crystal; symmetry; system; functional; result
SrI2; I4_1/amd; -; HSE06; calculated band-gap energy 4.73 eV
ThIrSi; I4_1md; -; r²SCAN; ΔHf -1.09 eV/atom
CaFeO(AsO4); C2/c; -; r²SCAN; "maximum local moment m_max 3.69 Bohr magnetons; μ0M 0.00 T; FM stabilisation energy against the most favourable competing order -207 meV per magnetic atom"
LiVF3; R-3; transition: Néel; r2SCAN+U fit to orders, mean field; MFA antiferromagnetic transition temperature T_N by energy-mapping analysis 442 K